When oxygen interstitial close to the amorphous Al2O3/amorphous InGa3Zn2O8 interface (5.4 Å from interface 1 in a-Al2O3, coordinated by 1 Al and 1 O in the 0 charge state and by 3 Al in the -2 charge state) is calculated with TASK (remark: one site in one model; a metastable level in HSE06; the same calculation in HSE06 missed its lab check), the (0/-1) charge transition level above the a-InGa3Zn2O8 VBM is 1.32 eV and the (-1/-2) charge transition level above the a-InGa3Zn2O8 VBM is 0.29 eV.
We ran r2SCAN meta-GGA on C on O's site with added H near the interface of amorphous HfO2 on amorphous InGa3Zn2O8 (0.1 Å into the amorphous HfO2 from interface 1) (remark: one site in one model; one charge is only metastable; the glass itself may hold the carrier; the passivant doesn't stay bonded at the defect; includes a wider rearrangement of the stack; its depth differs with its charge; the same calculation in HSE06 missed its lab check) and found that its (+7/+5) charge transition level above the a-InGa3Zn2O8 VBM is 1.89 eV, its (+4/+3) charge transition level above the a-InGa3Zn2O8 VBM is 1.75 eV and its (+3/+2) charge transition level above the a-InGa3Zn2O8 VBM is 2.33 eV.